Task: estimate the r²SCAN+D3(BJ)-ATM result for AgSbS16F6 (#15) (remark: doubtful).
Answer: effective mass of electrons 2.27 m₀

Task: estimate the DFT (LDA) result for PbSnS2 (#38) (-1% biaxial strain in the (001) plane) (remark: doubtful: the gap is so narrow that the bands may be inverted).
Answer: effective mass of electrons 0.20 m₀

Task: estimate the DFT-HSE06 result for 8H-carborundum (-2.4% biaxial strain in the (11-20) plane).
Answer: effective mass of electrons 0.37 m₀
Experimentally, unstrained SiC (phase not stated) has an electron mass of 0.6 m_e.

Task: estimate the SG4 result for AuTaF6 (P42/mcm).
Answer: effective mass of electrons 0.69 m₀